Calculated properties

LaAg$_{6}$Al$_{2}$ [P4/mmm], germanium-on-aluminum substitution (GeAl), substitution level 1/8 | r2SCAN | near-Fermi-level density of states (DOS, window half-width ≈ 0.4 eV): 0.387 states/eV per atom
Sr$_{3}$Pd$_{4}$Sn$_{7}$ [P-1] | WC | near-Fermi-level density of states (DOS, window half-width ≈ 0.4 eV): 0.450 states/eV per atom